Compound & Case & Theory & Remark & Initial-state Zn 1s core-level shift (CLS) from the mean Zn binding energy in the defect-free film [eV] & Defect-induced initial-state shift in the Zn 1s binding energy of the same atom [eV] \\
\hline
reduced-density amorphous InGaZnO$_{4}$ (ρ = 5.24 g cm⁻³) & Zn atom (neighbours O at 1.87, 1.88 and 1.92 Å; nearest metal In at 3.02 Å; 2.2 Å from the defect) at an O vacancy (charge +2; the missing O was bonded to 1 In, 1 Ga and 1 Zn; nearest metals In at 2.2 Å, Zn at 2.2 Å, Ga at 2.8 Å, Zn at 3.1 Å and In at 3.5 Å) & r2SCAN meta-GGA & not checked against measurements; a learned potential made the glass; includes a lasting rearrangement of the glass; without the cell's charged background, about 0.2 eV higher per unit of positive charge; with the core hole its sign may differ & 0.86 & 1.10 \\